Simulation summary

Task: estimate the r²SCAN-D4//ωB97X-D3(BJ) result for an intermediate of the gas-phase ligand exchange Al(CH3CH(CH3)O)(CH3)2 + Zn(C2H5)2 → Al(C2H5)(CH3)2 + Zn(CH3CH(CH3)O)(C2H5) (spin multiplicity 1, containing both the breaking and the forming bonds) (remark: not checked against measurements).
Answer: enthalpy at 298 K with respect to the infinitely separated reactants -90.4 kJ mol⁻¹